DFT results

1. O-deficient site (V_O) with 2 F added, close to the a-SiO2/a-InGaZnO4 interface, at a depth of 2.2 Å in amorphous InGaZnO4 from interface 1: hybrid DFT (HSE06) (remark: one site in one model; a lower structure may be missing; not checked against measurements) F binding energy, positive when bound, referenced to 2 separate F_i 5.1 Å into a-InGaZnO4, EF at the VBM of a-InGaZnO4 -3.34 eV, binding energy (positive if bound) relative to 2 separate atoms of interstitial F 5.1 Å into the amorphous InGaZnO4, Fermi level at mid-gap of amorphous InGaZnO4 1.91 eV